Nb$_{2}$AlC MAX phase, +3.6% uniaxial strain along [0001] / DFT-LDA / density of states N(E) averaged over approximately E$_{F}$ ± 0.2 eV 0.401 states/eV per atom
Ti2AlC MAX phase in P63/mmc, +1% biaxial strain in the (0001) plane / GGA-PBE / density of states N(E) averaged over approximately E$_{F}$ ± 0.2 eV 0.332 states/eV per atom
delta′-NbN in P6$_{3}$/mmc, +2% biaxial strain in the (0001) plane / GGA-PBE / density of states N(E) averaged over approximately E$_{F}$ ± 0.2 eV 0.236 states/eV per atom / avg. Fermi velocity v$_{F}$ 4.591 10⁵ m/s / strain energy 17.57 meV/atom / mean in-plane stress σ$_{∥}$ (positive = tensile) 13.05 GPa
HfTaSi (hafnium tantalum silicide) in Ima2 / GGA-PBEsol / density of states N(E) averaged over approximately E$_{F}$ ± 0.2 eV 0.528 states/eV per atom / isotropic shear modulus μ (Hill approximation) 123.6 GPa / Hill-averaged Young's modulus 303.0 GPa / direction-averaged Drude plasma frequency 3.993 eV / orientationally averaged ρλ figure of merit 13.78 10⁻¹⁶ Ω m² / Poisson's ratio (Hill) 0.226